Co2RhSi (Pnma) | r2SCAN meta-GGA | ρ 8.81 g/cc | decomposition energy (negative if stable) 89 meV/atom | cohesive energy per atom 5.24 eV per atom | electronic DOS g(E_F) 0.58 per eV per atom
Ir2O3 (R-3c) | r2SCAN meta-GGA | ρ 13.06 g/cc | cohesive energy per atom 5.03 eV per atom
MgCO3·5H2O (P-1) | r2SCAN+rVV10 | ρ 1.92 g/cc | cohesive energy per atom 4.13 eV per atom
ScRh2As2 (I4/mmm) | r2SCAN meta-GGA | ρ 8.01 g/cc | cohesive energy per atom 4.86 eV per atom | electronic DOS g(E_F) 0.61 per eV per atom